compound & space group & method & theoretical band gap [eV] \\
\hline
tetragonal Ba$_2$Sr$_4$TiO$_8$ & I4/mmm & DFT (PBEsol) & 2.64 \\